Calculated properties

HSE06@PBE gives the (001) surface plane of low cristobalite (silica) (10.6-Å-thick slab) a calculated band gap of 5.5 eV. When bulk SiO2 (phase not stated) is measured, the band gap is 8.95 eV. GGA-PBE gives the anatase hafnium oxide (110) surface (7.1-Å-thick slab) a CBM depth below vacuum of 2.6 eV. When HfO2 (phase not stated) is measured, the electron affinity is 2.7 eV. GGA-PBEsol gives a neutral Ag vacancy in AgHf2Sb3 in P-4m2 (24-atom supercell) (remark: doubtful: the average over energy may be far from the value at the Fermi level itself, and can even change the other way) a DOS near EF (about ±0.4 eV) of 0.505 states/eV per atom. r²SCAN predicts that Nb4C3N2 in C2/m has a calculated band gap of 0.0 eV. GGA-PBEsol predicts that the WMo2 (010) surface in Cmmm (13.2-Å-thick slab) (remark: doubtful: it includes the strain energy of another functional's geometry) has a surface energy σ of 3.4 J/m2. GGA-PBE predicts that Ga2Al2Se3S3 in Cm has an average electron effective mass of 0.18 m₀. revPBE+D3(BJ) gives a S-on-F substitution in tetragonal cesium bifluoride (1 in every 16 substituted) a total spin magnetic moment of the cell of 1 μB and a maximum spin magnetic moment on a single atom of 0.978 μB. r²SCAN predicts that the Ge7C (11-20) surface in P3m1 (9.5-Å-thick slab) has a CBM depth below vacuum of 4.5 eV. GGA-PBE predicts that the (11-20) surface of Si2GeSn in P3m1 (4.0 Å film, hydrogen-capped) has a VBM depth below vacuum of 5.4 eV. GGA-PBEsol gives BaSrTiHfO6 in I-4 a volume per atom of 13 A^3/atom. SCAN predicts that a Mg-on-Li substitution (next to 1 Bi, 10 Li and 3 Sb) in Li6SbBi in R-3m (-0.5% equibiaxial strain in (0001) ∥ cubic {111}, replacing 1 in every 24) (remark: doubtful: the moment doesn't fit the electron count, so bands are partly filled on this k-mesh) has a total spin magnetic moment of the cell of 0.778 μB and a maximum spin magnetic moment on a single atom of 0.027 μB. r²SCAN predicts that the delta-titanium hydride (110) surface in Fm-3m (7.7-Å-thick slab) has a DOS near EF (about ±0.2 eV) of 0.458 states/eV per atom.